theta-alumina, N_O, O site with Al coordination number 4 and average bond distance 1.93 Å, supercell moment 1 μB for charge 0, 0 μB for charge -1, metastable atomic arrangement for charge 0 | r²SCAN (remark: such barriers missed their lab check, and real ones can be far lower) | classical capture barrier from the configuration-coordinate curves (electron capture at charge 0) 1.24 eV
amorphous In-Ga-Zn oxide (In:Ga:Zn = 1:3:6), Zn atom (neighbours O at 1.98, 2.00 and 2.05 Å; H at 1.62 Å; nearest metal Zn at 3.00 Å; 1.62 Å from the defect) at an O vacancy with one H 2.9 Å away (charge -1; as H on metal; the missing O was bonded to 1 Ga and 2 Zn; the metals nearest to the vacant site are Ga at 1.5 Å, Zn at 1.7 Å, Zn at 1.8 Å, Zn at 2.7 Å and Ga at 3.3 Å) | r²SCAN ΔSCF (remark: not checked against measurements; a learned potential made the glass; metals trap two of the electrons, and in HSE06 such forms are almost never as stable as charge +1; without the cell's charged background, about 0.2 eV higher per unit of positive charge) | core-level Zn 2p binding-energy shift (relative to its element's mean in the defect-free film) -0.04 eV
unpassivated W(110) surface, reaction Cl* + SiH3* → SiH3Cl (ligand's removal by a reducing agent's fragment; following SiH3Cl → SiH3* + Cl*; the grafted Si is bonded to three W of the surface), surface supercell of 1.13 nm² | r²SCAN+rVV10 (remark: not checked against measurements) | reaction energy (to the separated products) 4.06 eV
hydroxylated monoclinic ZrO2(-111), with 4.5 bridging OH per nm², N atom (in C3H9NOZr; bonded to 2 C and Zr) of the adsorbed product of the step (O)2Zr(NEtMe)2* + H2O → (O)2Zr(NEtMe)(OH)* + HNEtMe (earlier: Zr(NEtMe)4 binds at O-H and loses NEtMe as HNEtMe, then the grafted group loses NEtMe as HNEtMe to another O-H), coverage 0.75 per nm² | r²SCAN on r²SCAN+rVV10 geometries (remark: the product may have lower forms) | Bader charge of N (ground state) -1.30 e | Bader charge of N (with the core hole, counting its charge) -1.21 e | adsorbate's gain of Bader electrons with the core hole (which overstates the charge transfer) 0.24
thermal ALD of Cu on Cu(111) using Cu(dmap)2 followed by Si2H6, doses: 10 Pa for 2 s then 100 Pa for 10 s, with 5 s purges, dmap: 1-dimethylamino-2-propoxide | a mean-field microkinetic model on RPBE//rev-vdW-DF2 (worse than guessing on published processes) (remark: this model missed its lab check; depends on steps whose barriers are unknown; deposition by the precursor itself is probably false at low temperatures; the precursor already loosens a ligand as it lands; the model has no sink for the precursor's carbon, so any that stays limits growth; no growth of Cu, with solid Cu15Si4 favoured; that may be false, as this functional puts deposition too far uphill) | net Cu growth per cycle (100 °C) 0.00 atoms/nm² | net Cu growth per cycle (200 °C) 0.00 atoms/nm²
elementary step AlHI* → AlI* + H* on the Al-terminated (110) surface of γ-TiAl | harmonic transition-state theory on r²SCAN+rVV10//rev-vdW-DF2 (remark: the same calculation in rev-vdW-DF2 missed its lab check on barriers; no saddle, as the path falls straight to the products; the slab's lower magnetic state isn't used) | log10 of the forward rate constant in s⁻¹ (200 °C) 10.8 | log10 of the forward rate constant in s⁻¹ (300 °C) 11.1 | log10 of the forward rate constant in s⁻¹ (400 °C) 11.3 | log10 of the backward rate constant in s⁻¹ (300 °C, per site at unit coverages) 6.1
ZrN in Fm-3m, in tension along [211], other stresses relaxed | r²SCAN | volume change (at 15% tensile strain) 7.8 % | volume change (at 16% tensile strain) 8.3 % | volume change (at 17.5% tensile strain) 9.2 % | volume change (at 20% tensile strain) 10.8 %
hydroxylated monoclinic HfO2(-111) with 2.3 terminal OH, 2.3 bridging OH and 2.3 H2O per nm², reaction O-H* + ZrCp(NMe2)3 → O-Zr(C5H5)(NMe2)2* + HNMe2 (first ligand exchange), surface supercell of 1.31 nm² | rev-vdW-DF2//r²SCAN+rVV10 (remark: not checked against measurements; includes a rearrangement after desorption) | desorption energy of the gaseous product -0.37 eV